DFT results

At the r2SCAN+rVV10 level, triclinic Cr3As2O8 in P-1 (remark: not the ground state; doubtful: it includes the strain energy of another functional's geometry) shows an energy of formation of -1.6 eV per atom.
According to WC, tetragonal LaPt3B in P4mm (remark: doubtful: it includes the strain energy of another functional's geometry) has an energy of formation of -0.9 eV per atom.
According to SCAN+rVV10, orthorhombic CH3SnNO in Pnma (remark: doubtful: it includes the strain energy of another functional's geometry) has an energy of formation of -0.1 eV per atom.
At the LDA level, NbIr2 in P6/mmm shows an energy of formation of -0.3 eV per atom.
According to r2SCAN+rVV10, Nb2AlSn3 in Fdd2 (remark: doubtful: it includes the strain energy of another functional's geometry) has an energy of formation of -0.1 eV per atom.
According to RPA@r2SCAN, tetragonal ScAuAg in I4mm has an energy of formation of -0.6 eV per atom.
According to PET-MAD-S 1.6 (machine-learned potential), orthorhombic Pb2ZnHgTe4 in Cmmm has an energy of formation of -0.3 eV per atom.
According to PBEsol, tetragonal ScRh in P4/mmm has an energy of formation of -1.0 eV per atom. In the lab, ScRh (phase not stated) shows a formation enthalpy of -189 kJ/mol, or -0.979 eV/atom (298 K, high temperature calorimetry).
According to LAK, rhombohedral WCo3Si4 in R3 (remark: doubtful: it includes the strain energy of another functional's geometry) has an energy of formation of -0.1 eV per atom.
According to r2SCAN, rhombohedral Cs3K3P2 in R-3m has an energy of formation of -0.1 eV per atom.
At the WC level, orthorhombic Ta5Ni in Cmmm (remark: doubtful: it includes the strain energy of another functional's geometry) shows an energy of formation of 0.0 eV per atom.
At the HSE06 level, tetragonal Fe5Pt4Ni in P4/mmm shows an energy of formation of -0.5 eV per atom.
According to RPA@PBEsol, hexagonal dicobalt germanide (remark: doubtful: it includes the strain energy of another functional's geometry) has an energy of formation of 0.0 eV per atom.
According to HSE06, rhombohedral Li2CaAg2P2 in R-3m (remark: doubtful: it includes the strain energy of another functional's geometry) has an energy of formation of -0.7 eV per atom.
At the r2SCAN level, HgO in P63mc shows an energy of formation of -0.2 eV per atom. In experiments on HgO (montroydite, Pnma), the formation enthalpy is -21.71 kcal/mol, or -0.4707 eV/atom (red form).
At the SCAN level, hexagonal tantalum(IV) carbide in P63/mmc shows an energy of formation of -0.5 eV per atom. Experimentally, TaC (NaCl type, Fm-3m) has a formation enthalpy of -34.2 kcal/mol (298 K).